| Crystal | Symmetry | System | Method | Remark | Result |
|---|---|---|---|---|---|
| niobium disilicide | P6₂22, no. 180 | iridium impurity atoms dissolved, element-rich limits at μi = μi(pure element) or where a vacancy formation energy reaches zero, other compounds neglected | r2SCAN | not checked against measurements | equilibrium interstitial diffusion activation energy Q in the Nb-rich limit, measured from its lowest-energy site 3.51 eV; equilibrium interstitial diffusion activation energy Q in the Si-rich limit, measured from its lowest-energy site 4.38 eV |
| ditantalum carbide | P3̄m1, no. 164 | sodium impurity atoms dissolved, element-rich limits at μi = μi(pure element) or where a vacancy formation energy reaches zero, other compounds neglected | optB86b-vdW on r2SCAN geometries | not checked against measurements | equilibrium interstitial diffusion activation energy Q in the Ta-rich limit, measured from its lowest-energy site 5.51 eV; equilibrium interstitial diffusion activation energy Q in the C-rich limit, measured from its lowest-energy site 6.51 eV |
| tantalum monocarbide | Fm3̄m, no. 225 | rhodium impurity atoms dissolved, element-rich limits at μi = μi(pure element) or where a vacancy formation energy reaches zero, other compounds neglected | r2SCAN | not checked against measurements | equilibrium interstitial diffusion activation energy Q in the Ta-rich limit, measured from its lowest-energy site 6.98 eV; equilibrium interstitial diffusion activation energy Q in the C-rich limit, measured from its lowest-energy site 7.61 eV |
| hafnium diboride | P6/mmm, no. 191 | nickel impurity atoms dissolved, element-rich limits at μi = μi(pure element) or where a vacancy formation energy reaches zero, other compounds neglected | RPBE on r2SCAN geometries | not checked against measurements; may not be converged with the cell's size; this route is in doubt | equilibrium interstitial diffusion activation energy Q in the Hf-rich limit, measured from its lowest-energy site 7.66 eV; equilibrium interstitial diffusion activation energy Q in the B-rich limit, measured from its lowest-energy site 6.90 eV |
| molybdenum monophosphide | P6̄m2, no. 187 | vanadium impurity atoms dissolved, element-rich limits at μi = μi(pure element) or where a vacancy formation energy reaches zero, other compounds neglected | RPBE on r2SCAN geometries | not checked against measurements | equilibrium interstitial diffusion activation energy Q in the Mo-rich limit, measured from its lowest-energy site 6.02 eV; equilibrium interstitial diffusion activation energy Q in the P-rich limit, measured from its lowest-energy site 7.27 eV |
| dinickel silicide | Pnma, no. 62 | gallium impurity atoms dissolved, element-rich limits at μi = μi(pure element) or where a vacancy formation energy reaches zero, other compounds neglected | RPBE on r2SCAN geometries | not checked against measurements; this route is in doubt | equilibrium interstitial diffusion activation energy Q in the Ni-rich limit, measured from its lowest-energy site 5.52 eV; equilibrium interstitial diffusion activation energy Q in the Si-rich limit, measured from its lowest-energy site 3.98 eV |
| Mo2C | Pbcn | dissolved In, rich limits set by the pure elements or spontaneous vacancies, ignoring other compounds | r2SCAN | not checked against measurements | equilibrium interstitial diffusion activation energy Q in the Mo-rich limit, measured from its lowest-energy site 5.74 eV; equilibrium interstitial diffusion activation energy Q in the C-rich limit, measured from its lowest-energy site 5.99 eV |
| titanium monosilicide | Pnma, no. 62 | cadmium impurity atoms dissolved, element-rich limits at μi = μi(pure element) or where a vacancy formation energy reaches zero, other compounds neglected | r2SCAN | not checked against measurements | equilibrium interstitial diffusion activation energy Q in the Ti-rich limit, measured from its lowest-energy site 7.17 eV; equilibrium interstitial diffusion activation energy Q in the Si-rich limit, measured from its lowest-energy site 5.87 eV |
| zirconium disilicide | Cmcm, no. 63 | germanium impurity atoms dissolved, element-rich limits at μi = μi(pure element) or where a vacancy formation energy reaches zero, other compounds neglected | RPBE on r2SCAN geometries | not checked against measurements | equilibrium interstitial diffusion activation energy Q in the Zr-rich limit, measured from its lowest-energy site 5.18 eV; equilibrium interstitial diffusion activation energy Q in the Si-rich limit, measured from its lowest-energy site 4.35 eV |
| ruthenium monosilicide | Pm3̄m, no. 221 | germanium impurity atoms dissolved, element-rich limits at μi = μi(pure element) or where a vacancy formation energy reaches zero, other compounds neglected | RPBE on r2SCAN geometries | not checked against measurements | equilibrium interstitial diffusion activation energy Q in the Ru-rich limit, measured from its lowest-energy site 7.30 eV; equilibrium interstitial diffusion activation energy Q in the Si-rich limit, measured from its lowest-energy site 6.83 eV |
| iridium monosilicide | Pnma, no. 62 | osmium impurity atoms dissolved, element-rich limits at μi = μi(pure element) or where a vacancy formation energy reaches zero, other compounds neglected | r2SCAN | not checked against measurements | equilibrium interstitial diffusion activation energy Q in the Ir-rich limit, measured from its lowest-energy site 4.04 eV; equilibrium interstitial diffusion activation energy Q in the Si-rich limit, measured from its lowest-energy site 5.50 eV |
| niobium metal | Im3̄m, no. 229 | beryllium impurity atoms dissolved | RPBE on r2SCAN geometries | the same calculation in r2SCAN missed its lab check | Q_int (equilibrium, from the most stable site) 1.65 eV |
| nickel disilicide | Fm3̄m, no. 225 | germanium impurity atoms dissolved, element-rich limits at μi = μi(pure element) or where a vacancy formation energy reaches zero, other compounds neglected | r2SCAN | not checked against measurements | equilibrium interstitial diffusion activation energy Q in the Ni-rich limit, measured from its lowest-energy site 5.58 eV; equilibrium interstitial diffusion activation energy Q in the Si-rich limit, measured from its lowest-energy site 5.42 eV |
| Nb₄N₃ | I4/mmm, no. 139 | tantalum impurity atoms dissolved, element-rich limits at μi = μi(pure element) or where a vacancy formation energy reaches zero, other compounds neglected | optB86b-vdW on r2SCAN geometries | not checked against measurements | equilibrium interstitial diffusion activation energy Q in the Nb-rich limit, measured from its lowest-energy site 8.45 eV; equilibrium interstitial diffusion activation energy Q in the N-rich limit, measured from its lowest-energy site 10.46 eV |
| tantalum metal | P4₂/mnm, no. 136 | nickel impurity atoms dissolved | PBEsol on r2SCAN geometries | the same calculation in r2SCAN missed its lab check; this route is in doubt | Q_int (equilibrium, from the most stable site) 2.86 eV |